Calculated properties

According to HSE06 hybrid DFT, the (110) surface of Tl5BiSe4 (C2/m) (8.3 Å film) has a calculated band gap of 2.17 eV.
At the sX-LDA level, a (100)-oriented surface of orthorhombic cesium beryllium fluoride (CsBeF₃) (P2₁2₁2₁) (4.8 Å slab) shows a calculated band gap of 8.81 eV.